DFT results

Within PBEsol, the Ga_Al defect (site 3 of 4) in Ti5Mo3Al4N4 (space group P3m1) (x_Ga = 8.33%) is found to have a mean density of states in a window of roughly ±0.4 eV centred on EF of 0.535 states/eV per atom. the (0 0 1) LiCaSb surface (space group Pnma) (film thickness 12.3 Å) was studied in PBEsol, where its γ_surf equals 0.8 J m-2.